Computed values

hexagonal CsCaCO3F in P-62m, No. 189
functional: r²SCAN
n(F 2p) per atom summed over filled states: 5.8
centroid of the occupied F 2p PDOS (E_VBM = 0): -2.83 eV

tetragonal Ni2Ho5Sb in I4/mcm, No. 140
functional: r²SCAN
remark: metallic, and in good metals electrons carry most of the heat
bulk-to-shear modulus ratio: 2.74
longitudinal elastic wave velocity (vl): 3.34 km/s
shear sound velocity: 1.66 km/s
average sound velocity: 1.86 km/s
Debye temperature: 193 K
lower limit of lattice thermal conductivity: 0.45 W/(m·K)

KPrGeSe4 in P21
functional: r²SCAN+rVV10
effective hole mass parallel to b: 0.27 m_0
mh at 7° to [100]: 3.3 m_0
hole effective mass mh* at 7° from the (001) normal: 10 m_0

monoclinic Rb2SiSeS2 in C2/m, No. 12
functional: r²SCAN+rVV10
theoretical energy band gap: 2.9 eV

cubic VMn2Ge in Fm-3m, No. 225
functional: r²SCAN with spin–orbit coupling
μ_orb of Mn (spins ∥ a): 0.008 μB
μ_orb of V (spins ∥ a): -0.018 μB

YAuAl3 in I4mm
functional: r²SCAN
zz component of the Y electric-field-gradient tensor in its principal axis system: 4.76 ×10²¹ V/m²
asymmetry parameter of the electric field gradient at Y: 0.00

tetragonal Ga2Y5Ge in I4/mcm, No. 140
functional: r²SCAN
real part of the dielectric function at 633 nm: -4.0
imaginary permittivity ε″ at 633 nm: 12

tetragonal BeHg4Se5 in I-4, No. 82
functional: GW (G0W0 from HSE06)
theoretical smallest direct gap: 0.84 eV
quasiparticle renormalization factor Z at the VBM: 0.76
quasiparticle residue at the bottom of the conduction band: 0.79
theoretical band-gap energy (incl. SOC): 0.74 eV
theoretical smallest direct gap including spin–orbit coupling (SOC): 0.74 eV

NpNbO4 in C2/c
functional: r²SCAN+U
NN Nb–O separation: 1.86 Å
NN Np–O separation: 2.42 Å

Pd7InBi2Te2 in I4/mmm
functional: r²SCAN
interband contribution to ε2 at 3 eV: 8.9
interband contribution to ε2 at 5 eV: 4.9

rhombohedral ScBiS3 in R3c, No. 161
functional: r²SCAN
valence-band hole effective mass within the ab plane: 1.1 m_0
effective hole mass along the crystallographic c axis: 0.98 m_0

CrMn4Ga in C2/m
functional: r²SCAN
relative change in magnetic moment per unit volumetric strain, (dM/M)/(dV/V): 0.69
bulk modulus under hydrostatic loading: 85.8 GPa

monoclinic SrCI in C2/m, No. 12
functional: r²SCAN+rVV10
mean Bader atomic volume of strontium: 19.6 Å3
mean Bader atomic volume of carbon: 19.8 Å3
mean Bader atomic volume of iodine: 54.6 Å3

tetragonal CuPt2Ni in I4/mmm, No. 139
functional: r²SCAN
NN Ni–Pt separation: 2.63 Å
NN Pt–Cu separation: 2.63 Å

Y2CuSe in Cmcm
functional: r²SCAN
interband contribution to ε2 at 3 eV: 5.3
interband contribution to ε2 at 5 eV: 6.7

tetragonal Cd2SbAt in I-42d, No. 122
functional: r²SCAN+rVV10 shifted to the HSE06 gap
theoretical offset of the absorption onset above the band gap: 0.07 eV
direct absorption onset at α = 10 μm⁻¹: 2.26 eV
linear absorption coefficient (direct transitions, 589 nm): 7.7 per μm
ideal solar cell efficiency η (thickness L = 0.5 μm, direct absorption): 29.0 %

Na2LiMnH6 in Fm-3m
functional: r²SCAN
NN Mn–H separation: 1.65 Å
NN Li–H separation: 1.94 Å
NN Na–H separation: 2.54 Å

monoclinic PdIrSr6 in C2/m, No. 12
functional: r²SCAN+rVV10
mean Bader atomic volume of strontium: 35.8 Å3
mean Bader atomic volume of iridium: 62.6 Å3
mean Bader atomic volume of palladium: 56.3 Å3

rhombohedral TlBe2BO3F2 in R32, No. 155
functional: r²SCAN
Bader partial charge averaged over Tl sites: 0.90 e
Bader partial charge averaged over Be sites: 1.77 e
Bader partial charge averaged over B sites: 2.43 e
Bader partial charge averaged over O sites: -1.69 e
Bader partial charge averaged over F sites: -0.89 e

orthorhombic Ir3Rh3Zr2 in Pmmm, No. 47
functional: r²SCAN
formation energy per atom: -0.8 eV per atom

cubic PdTi3 in Pm-3n, No. 223
functional: r²SCAN
net magnetization: 0.093 T
spin polarization ratio at the Fermi level: -1 %

monoclinic CeCa2F8 in C2/m, No. 12
functional: HSE06
theoretical energy band gap: 3.9 eV

orthorhombic SnPd4Te in Cmcm, No. 63
functional: r²SCAN
density of states at the Fermi level: 0.31 per eV per atom

monoclinic RhMnLi4O6 in C2, No. 5
functional: r²SCAN+U
separation of the two highest valence bands in the VBM spin channel: 0.18 eV